With PBE0-D3(BJ), we obtain for gaseous SiH3(NMe2) a shortest Si-H distance (centre to ligand) of 1.485 Å, a longest Si-H distance (centre to ligand) of 1.497 Å, a Si-N distance (centre to ligand) of 1.717 Å, an intrinsic atomic orbital charge on the central Si of 0.79 e and a Bader charge on the central Si of 2.82 e.